Computed values

Calculations on ZrMnO4 [P21/c] with LAK yield a net magnetic moment of 0.00 μB per atom.

With AM05, we obtain for NbMn2Ga [Fm-3m, no. 225] (lattice fixed to that of MoMn2Ga) a net magnetic moment of 0.49 μB per atom.

Calculations on CrPd3 [I4/mmm, no. 139] with r2SCAN+SOC yield a net magnetic moment of 0.85 μB per atom.

Calculations on RbMnVF6 [P312, no. 149] with r2SCAN meta-GGA yield a net magnetic moment of 0.78 μB per atom.

With r2SCAN meta-GGA, we obtain for Pd6CoAl2 [Fmmm, no. 69] (+2% biaxial strain in (001), no Poisson relaxation) (remark: doubtful: the cells may be in different spin or electronic states, so their differences needn't come from the stated change) a net magnetic moment of 0.27 μB per atom.

With DFT-LDA, we obtain for BaMnOsO6 [P312, no. 149] (up-up-down spin configuration) a net magnetic moment of 0.08 μB per atom.

With r2SCAN meta-GGA, we obtain for Fe4Co8SiGe3 [Pm-3m, no. 221] a net magnetic moment of 1.50 μB per atom.

Calculations on Pt3Co4Ge4 [P3m1, no. 156] with DFT (PBEsol) yield a net magnetic moment of 0.14 μB per atom.

With HSEsol, we obtain for Y6Fe4AgAu [I4/mmm, no. 139] (remark: doubtful: it relaxed to a cell whose proportions differ from the given one's by over 8%) a net magnetic moment of 1.01 μB per atom.

With mBEEF, we obtain for MnCoZn2 [I4/mmm, no. 139] a net magnetic moment of 1.23 μB per atom.

With TASK, we obtain for MgMoF6 [Fm-3m, no. 225] a net magnetic moment of 0.25 μB per atom.

Calculations on Ni [Fm-3m] (+1% biaxial strain in the (110) plane) with r2SCAN meta-GGA yield a net magnetic moment of 0.70 μB per atom. In experiments on unstrained Ni (Fm-3m), the saturation moment per atom is 0.604 μB (extrapolated to 0 K).

With WC, we obtain for iron digermanide [I4/mcm, no. 140] (uniaxial [001] strain of -0.75%) a net magnetic moment of 0.39 μB per atom.

Calculations on Cs2MoBr5I [I4mm, no. 107] (-0.75% biaxial strain parallel to (001)) with DFT (PBEsol) yield a net magnetic moment of 0.22 μB per atom.

Calculations on anti-ThCr2Si2-type Gd2BiO2 (-2% biaxial strain parallel to (001)) with r2SCAN meta-GGA yield a net magnetic moment of 2.80 μB per atom.

With rev-vdW-DF2, we obtain for PuCo2 [Fd-3m, no. 227] (remark: doubtful: the run may have ended in a false, metastable or unconverged electronic or spin state) a net magnetic moment of 0.00 μB per atom.

Calculations on VPSe [Immm, no. 71] with TM yield a net magnetic moment of 0.20 μB per atom.

Calculations on VSSe [Cm, no. 8] with r2SCAN+D3(BJ) yield a net magnetic moment of 0.33 μB per atom.

Calculations on Ba3Mn2O3S4 [P63, no. 173] with r2SCAN+rVV10 yield a net magnetic moment of 0.50 μB per atom.

With HSE06 hybrid DFT, we obtain for Fe3Pt2Pd5 [P4/mmm, no. 123] a net magnetic moment of 1.18 μB per atom.

With N12, we obtain for Gd6UO12 [R-3, no. 148] a net magnetic moment of 2.21 μB per atom.

With vdW-DF, we obtain for Cr2Ru [P-3m1] (remark: doubtful) a net magnetic moment of 0.63 μB per atom.

With DFT-LDA, we obtain for SrCuMnGe2 [I-4m2] (+1% uniaxial strain along [001]) a net magnetic moment of 0.55 μB per atom.

With HSE06 hybrid DFT, we obtain for NpMn2Ge2 [I4/mmm, no. 139] (remark: not the ground state) a net magnetic moment of 2.43 μB per atom.

With SCAN, we obtain for Sc2MoS [R-3m] a net magnetic moment of 0.33 μB per atom.

Calculations on MnAu2Ag6 [P-1] (-2% uniaxial strain along [100]) with r2SCAN meta-GGA yield a net magnetic moment of 0.49 μB per atom.

With DFT (PBEsol), we obtain for CoAgRu6 [P2/m, no. 10] a net magnetic moment of 0.18 μB per atom.

With r2SCAN meta-GGA, we obtain for LaMoO4 [I41/amd] (on the lattice of GdMoO4) a net magnetic moment of 0.17 μB per atom.

Calculations on Lu2Fe2O3Se2 [I4/mmm] with r2SCAN meta-GGA yield a net magnetic moment of 0.89 μB per atom.

Calculations on Sc3Cu4 [I4/mmm, no. 139] (-0.8% biaxial strain parallel to (001)) with r2SCAN+rVV10 yield a net magnetic moment of 0.15 μB per atom.

Calculations on Co3BiO8 [R-3m] (at 20 GPa) with revTPSS yield a net magnetic moment of 0.17 μB per atom.

Calculations on FeInF6 [R-3m, no. 166] with optPBE-vdW (remark: not the ground state) yield a net magnetic moment of 0.62 μB per atom.